{"compound": "CsKH6SnO6", "space_group": "R3", "method": "DFT (LDA)", "V/N [A^3/atom]": 10.6}
{"compound": "rocksalt barium monoxide", "space_group": "No. 225", "system": "(001) face, 11.0 Å film", "method": "DFT (LDA)", "electron affinity [eV]": 1.28, "lab value": "BaO (Fm-3m): electron affinity = 1.3 eV"}
{"compound": "Hg2ZnTe3", "system": "(010) thin film, about 13 Å thick ({110} on the underlying cubic axes), with Se for the outermost Te", "method": "DFT (LDA)", "electron affinity [eV]": 4.82}
{"compound": "HfVO4", "space_group": "No. 4", "system": "(001) face, 5.0 Å film", "method": "DFT-HSE06", "theoretical band gap [eV]": 2.05}
{"compound": "CuAl2-type chromium diantimonide", "system": "neutral chromium vacancy (VCr), 24-atom cell, Cr-rich", "method": "PET-OMat-S (machine-learned potential)", "ΔE_f [eV]": 0.16}
{"compound": "FeCoB2", "space_group": "No. 38", "method": "DFT-PBE", "N(E) within ~0.2 eV of E_F [states/eV per atom]": 0.634, "⟨v_F⟩ [10⁵ m/s]": 2.047, "spin polarization around the Fermi energy [%]": -33.07, "max. atomic spin moment m_s [Bohr magnetons]": 1.018}
{"compound": "As2Sb2SeTe5", "space_group": "No. 6", "system": "free-standing 2D crystal, 1 layer", "method": "PET-OMat-S+D3(BJ) (machine-learned potential)", "heat of formation [eV per atom]": 0.01}
{"compound": "LaCu2Si2", "space_group": "I4/mmm", "system": "(100) surface, 8.2 Å film", "method": "DFT-PBEsol", "surface formation energy [J/m^2]": 1.64}